First-principles data

Compound  Symmetry  Theory  Remark  Energy of mixing ΔE_mix (reference states: Ga4Al2P3N3 and Ga4Al2Sb3N3, both in space group Pm) [meV atom⁻¹]
Ga4Al2SbP2N3  Pm  PET-MAD-S 1.6 (machine-learned potential)  doubtful: the cell and its end members may not have kept one structure  88.22